Ta2C (P-3m1), interstitial Ir | r²SCAN (remark: not checked against measurements) | dissolution energy of Ir, referenced to bulk Ir: 5.45 eV
Ta₄N₅ (I4/m), sodium at the tantalum position | PBEsol on r2SCAN geometries (remark: not checked against measurements) | heat of solution of sodium (references: bulk Na and bulk Ta): 2.40 eV
IrAl (Pm-3m), helium trapped by the iridium vacancy, He with 8 Al and 6 Ir neighbors, including vacancy formation, chemical potentials from gaseous He and pure Ir | RPBE on rescaled r2SCAN geometries (remark: not checked against measurements; the real crystal is probably full of vacancies, unlike this ideal one) | solution energy without ZPE correction: 2.25 eV | solution energy with zero-point vibrational energy (ZPVE) evaluated at the r2SCAN level: 2.35 eV
cobalt disilicide (Fm-3m), cadmium interstitial | PBEsol on r2SCAN geometries (remark: not checked against measurements; it pushes an atom of Co off its site) | dissolution energy of Cd, referenced to bulk Cd: 3.10 eV
dititanium nitride (P4₂/mnm), chlorine trapped by the titanium vacancy, Cl neighboring 5 Ti and 4 N, vacancy creation included, reference states: Cl₂(g) for added Cl, elemental titanium for removed Ti | RPBE on rescaled r2SCAN geometries (remark: not checked against measurements) | solution energy without ZPE correction: 3.14 eV | solution energy with zero-point vibrational energy (ZPVE) evaluated at the r2SCAN level: 3.18 eV
Nb2N (P-31m), Sn on N's site, the lowest of the inequivalent sites | PBEsol on r2SCAN geometries (remark: not checked against measurements) | solution energy of Sn relative to bulk Sn and N₂: 9.34 eV
Rh atom dissolved interstitially in amorphous Al₃O₃N, charge state +2, EF at midgap, averaged over the lowest-energy site of each cell | DD-PBE0 on r2SCAN geometries (remark: not checked against measurements; a learned potential made the glass) | solution energy (atomic Rh reference): -1.58 eV
zirconium carbide (Fm-3m), cadmium at the zirconium position, chemical potentials bounded by the elemental phases or spontaneous vacancy formation, competing compounds not considered | optB86b-vdW on r2SCAN geometries (remark: not checked against measurements) | heat of solution of bulk cadmium at the Zr-rich limit: 6.14 eV | heat of solution of bulk cadmium at the C-rich limit: 4.95 eV
RuTi (Pm-3m), calcium at the ruthenium position | PBEsol on r2SCAN geometries (remark: not checked against measurements; may not be converged with the cell's size) | heat of solution of calcium (references: bulk Ca and bulk Ru): 4.53 eV
titanium disilicide (Cmcm), tungsten at the titanium position | RPBE on r2SCAN geometries (remark: not checked against measurements) | heat of solution of tungsten (references: bulk W and bulk Ti): 1.77 eV
niobium disilicide (P6₂22), antimony at the silicon position, chemical potentials bounded by the elemental phases or spontaneous vacancy formation, competing compounds not considered | r²SCAN (remark: not checked against measurements) | heat of solution of bulk antimony at the Nb-rich limit: 0.71 eV | heat of solution of bulk antimony at the Si-rich limit: 1.51 eV
rhenium (P6₃/mmc), C–vacancy complex, C with 5 neighboring Re, incl. vacancy formation, μ_C from diamond | PBEsol on rescaled r2SCAN geometries (remark: not checked against measurements) | solution energy without ZPE correction: 3.10 eV
amorphous SiOₓ with x = 1.75 (modelled as Si40O70), one HF molecule, at one cell's lowest site, centred 2.54 Å from the nearest atom of the undisturbed glass, closest contact H to O 1.63 Å | rev-vdW-DF2 on r2SCAN+rVV10 geometries (remark: not checked against measurements; the glass is a bond-switching model) | solution energy E_sol (gas-phase reference, negative = bound): -0.42 eV
tantalum disilicide (P6₂22), sulfur trapped by the tantalum vacancy, S coordinated by 5 Si and 1 Ta, vacancy formation energy included, S referenced to S₂ gas and removed Ta to elemental Ta | RPBE on rescaled r2SCAN geometries (remark: not checked against measurements) | solution energy without ZPE correction: 3.97 eV | solution energy with zero-point vibrational energy (ZPVE) evaluated at the r2SCAN level: 4.00 eV
extra yttrium atom in CH₂-bridged organosilicate glass (SiCOH) with a CH₂ bridge fraction of 0.25, charge state 0, ground-state site in each structural model, averaged over models | DD-PBE0 on r2SCAN geometries (remark: not checked against measurements; the glass is a bond-switching model) | solution energy (atomic Y reference): -2.71 eV
Ti3SiC2 (P63/mmc), Rh on Si's site | RPBE on r2SCAN geometries (remark: not checked against measurements) | heat of solution of rhodium (references: bulk Rh and bulk Si): 0.29 eV
Ti₂AlC (P6₃/mmc), gold at the titanium position | r²SCAN (remark: not checked against measurements) | heat of solution of gold (references: bulk Au and bulk Ti): 3.22 eV
niobium nitride (P-6m2), chlorine trapped by the nitrogen vacancy, Cl coordinated by 6 Nb and 8 N, vacancy formation energy included, Cl referenced to Cl₂ gas and removed N to elemental N | r²SCAN (remark: not checked against measurements) | solution energy without ZPE correction: 4.40 eV | solution energy E_sol including zero-point energy: 4.46 eV
TiAlN₂ (I4₁/amd), chlorine trapped by the nitrogen vacancy, Cl next to 3 Al, 3 Ti and 2 N, vacancy formation included, Cl from Cl₂ gas, removed N referenced to the pure element | RPBE on rescaled r2SCAN geometries (remark: not checked against measurements) | solution energy without ZPE correction: 4.69 eV | solution energy with zero-point vibrational energy (ZPVE) evaluated at the r2SCAN level: 4.74 eV
zirconium nitride (Fm-3m), sulfur trapped by the nitrogen vacancy, S coordinated by 6 Zr, vacancy formation energy included, S referenced to S₂ gas and removed N to elemental N | RPBE on rescaled r2SCAN geometries (remark: not checked against measurements) | solution energy without ZPE correction: 1.72 eV | solution energy with zero-point vibrational energy (ZPVE) evaluated at the r2SCAN level: 1.77 eV
NiSi (Pnma), Br trapped at a vacancy of Si, Br next to 6 Ni and 2 Si, including the vacancy's formation, Br taken from HBr with release of H2, removed Si referred to the pure element | PBEsol on rescaled r2SCAN geometries (remark: not checked against measurements) | solution energy without ZPE correction: 3.60 eV | solution energy with zero-point vibrational energy (ZPVE) evaluated at the r2SCAN level: 3.61 eV
trinickel silicide (Pm-3m), palladium interstitial | r²SCAN (remark: not checked against measurements; it pushes an atom of Ni off its site) | dissolution energy of Pd, referenced to bulk Pd: 3.94 eV
amorphous phase of Al₃O₃N, one Kr atom, most stable site in a single supercell, center 1.05 Å from the nearest unperturbed host atom, shortest guest–host distance d(Kr–Al) = 2.58 Å | rev-vdW-DF2 on r2SCAN+rVV10 geometries (remark: not checked against measurements; a learned potential made the glass; bonds of the glass change) | solution energy E_sol (gas-phase reference, negative = bound): 1.85 eV
Nb₄N₃ (I4/mmm), zinc at the nitrogen position, lowest-energy inequivalent site, rich limits bounded by the elemental phases or spontaneous vacancy formation, competing compounds not considered | RPBE on r2SCAN geometries (remark: not checked against measurements) | heat of solution of bulk zinc at the Nb-rich limit: 3.89 eV | heat of solution of bulk zinc at the N-rich limit: 5.71 eV